## ZrAgAl (Pnma)
r2SCAN results
ω$_p$: 1.93 eV
Fermi-surface rms average of v$_F$: 2.75 ×10⁵ m/s
ρλ: 39.6 ×10⁻¹⁶ Ω m²
smallest principal plasma frequency: 1.83 eV
plasma frequency along the direction where it is highest: 2.09 eV
ρ$_{0λ}$ along the best axis: 36.7 ×10⁻¹⁶ Ω m²

## Zr$_3$Ru$_2$RhGa$_3$ (P$\bar{6}$2m)
r2SCAN results
ω$_p$: 3.33 eV
Fermi-surface rms average of v$_F$: 3.29 ×10⁵ m/s
ρλ: 16.0 ×10⁻¹⁶ Ω m²
smallest principal plasma frequency: 2.86 eV
plasma frequency along the direction where it is highest: 4.11 eV
ρ$_{0λ}$ along the best axis: 11.0 ×10⁻¹⁶ Ω m²

## Ag$_3$Au$_2$In (C2/c)
r2SCAN results
ω$_p$: 6.52 eV
Fermi-surface rms average of v$_F$: 10.1 ×10⁵ m/s
ρλ: 12.3 ×10⁻¹⁶ Ω m²
smallest principal plasma frequency: 6.29 eV
plasma frequency along the direction where it is highest: 6.72 eV
ρ$_{0λ}$ along the best axis: 11.4 ×10⁻¹⁶ Ω m²

## Sr$_2$CaLaIr (P4/mmm)
r2SCAN results
ω$_p$: 2.79 eV
Fermi-surface rms average of v$_F$: 4.17 ×10⁵ m/s
ρλ: 28.4 ×10⁻¹⁶ Ω m²
smallest principal plasma frequency: 2.75 eV
plasma frequency along the direction where it is highest: 2.81 eV
ρ$_{0λ}$ along the best axis: 27.3 ×10⁻¹⁶ Ω m²

## SrAg2Sn2 (C2/m)
r2SCAN results
ω$_p$: 5.40 eV
Fermi-surface rms average of v$_F$: 9.46 ×10⁵ m/s
ρλ: 16.2 ×10⁻¹⁶ Ω m²
smallest principal plasma frequency: 4.83 eV
plasma frequency along the direction where it is highest: 6.37 eV
ρ$_{0λ}$ along the best axis: 12.3 ×10⁻¹⁶ Ω m²

## Mg$_9$In$_2$Al (P4/mmm)
r2SCAN results
ω$_p$: 7.44 eV
Fermi-surface rms average of v$_F$: 11.0 ×10⁵ m/s
ρλ: 10.1 ×10⁻¹⁶ Ω m²
smallest principal plasma frequency: 7.10 eV
plasma frequency along the direction where it is highest: 7.61 eV
ρ$_{0λ}$ along the best axis: 9.74 ×10⁻¹⁶ Ω m²

## perovskite SrRhO$_3$ (Pnma)
r2SCAN results
ω$_p$: 1.87 eV
Fermi-surface rms average of v$_F$: 1.95 ×10⁵ m/s
ρλ: 30.5 ×10⁻¹⁶ Ω m²
smallest principal plasma frequency: 1.74 eV
plasma frequency along the direction where it is highest: 2.06 eV
ρ$_{0λ}$ along the best axis: 26.4 ×10⁻¹⁶ Ω m²

## BaSc2Bi2S (P4/mmm)
r2SCAN+rVV10 results
ω$_p$: 2.83 eV
Fermi-surface rms average of v$_F$: 4.74 ×10⁵ m/s
ρλ: 30.3 ×10⁻¹⁶ Ω m²
smallest principal plasma frequency: 2.31 eV
plasma frequency along the direction where it is highest: 3.67 eV
ρ$_{0λ}$ along the best axis: 20.6 ×10⁻¹⁶ Ω m²

## PtIn$_3$ (Pnma)
r2SCAN results
ω$_p$: 4.97 eV
Fermi-surface rms average of v$_F$: 8.36 ×10⁵ m/s
ρλ: 17.7 ×10⁻¹⁶ Ω m²
smallest principal plasma frequency: 4.42 eV
plasma frequency along the direction where it is highest: 5.31 eV
ρ$_{0λ}$ along the best axis: 15.7 ×10⁻¹⁶ Ω m²

## Sr$_2$CuTiSe$_5$ (Cmc2$_1$)
r2SCAN results
ω$_p$: 1.57 eV
Fermi-surface rms average of v$_F$: 2.22 ×10⁵ m/s
ρλ: 46.6 ×10⁻¹⁶ Ω m²
smallest principal plasma frequency: 0.73 eV
plasma frequency along the direction where it is highest: 2.28 eV
ρ$_{0λ}$ along the best axis: 23.4 ×10⁻¹⁶ Ω m²

## Ag3Au4In (I4/mmm)
r2SCAN results
ω$_p$: 7.30 eV
Fermi-surface rms average of v$_F$: 12.1 ×10⁵ m/s
ρλ: 11.7 ×10⁻¹⁶ Ω m²
smallest principal plasma frequency: 6.32 eV
plasma frequency along the direction where it is highest: 7.75 eV
ρ$_{0λ}$ along the best axis: 10.4 ×10⁻¹⁶ Ω m²

## Sc$_3$AuGe$_3$ (C2/m)
r2SCAN results
ω$_p$: 2.18 eV
Fermi-surface rms average of v$_F$: 2.85 ×10⁵ m/s
ρλ: 32.2 ×10⁻¹⁶ Ω m²
smallest principal plasma frequency: 1.88 eV
plasma frequency along the direction where it is highest: 2.63 eV
ρ$_{0λ}$ along the best axis: 21.8 ×10⁻¹⁶ Ω m²

## HfTiNi$_2$ (P2$_1$/m)
r2SCAN results
ω$_p$: 3.29 eV
Fermi-surface rms average of v$_F$: 3.12 ×10⁵ m/s
ρλ: 15.4 ×10⁻¹⁶ Ω m²
smallest principal plasma frequency: 2.99 eV
plasma frequency along the direction where it is highest: 3.73 eV
ρ$_{0λ}$ along the best axis: 12.5 ×10⁻¹⁶ Ω m²

## Hf$_3$Po$_2$ (I4/mmm)
r2SCAN+rVV10 results
ω$_p$: 2.97 eV
Fermi-surface rms average of v$_F$: 3.83 ×10⁵ m/s
ρλ: 23.1 ×10⁻¹⁶ Ω m²
smallest principal plasma frequency: 1.18 eV
plasma frequency along the direction where it is highest: 3.54 eV
ρ$_{0λ}$ along the best axis: 16.6 ×10⁻¹⁶ Ω m²

## Fe$_3$Sn$_2$Ge (P6/mmm)
r2SCAN results
ω$_p$: 4.44 eV
Fermi-surface rms average of v$_F$: 5.45 ×10⁵ m/s
ρλ: 14.8 ×10⁻¹⁶ Ω m²
smallest principal plasma frequency: 4.06 eV
plasma frequency along the direction where it is highest: 5.11 eV
ρ$_{0λ}$ along the best axis: 11.0 ×10⁻¹⁶ Ω m²

## Zr2Rh5ZnB2 (No. 127)
r2SCAN results
ω$_p$: 3.05 eV
Fermi-surface rms average of v$_F$: 4.09 ×10⁵ m/s
ρλ: 24.5 ×10⁻¹⁶ Ω m²
smallest principal plasma frequency: 1.13 eV
plasma frequency along the direction where it is highest: 5.03 eV
ρ$_{0λ}$ along the best axis: 9.27 ×10⁻¹⁶ Ω m²